Computed values

Formula, Case, Theory, Remark, ⁶⁹Ga principal hyperfine coupling constant (smallest in magnitude) [MHz], ⁶⁹Ga principal hyperfine coupling constant (second largest in magnitude) [MHz], Largest-magnitude principal value of the ⁶⁹Ga hyperfine tensor [MHz]
wurtzite GaN, "(Si_Ga + Ca_Ga) complex, charge +1, spin 1/2, about C1 symmetry, nucleus: Ga with 4 N at 1.92 to 1.98 Å, 1.98 Å from the atom with the most spin", hybrid DFT (HSE06), the isotropic part lacks core polarization, -78.0, -81.9, -86.1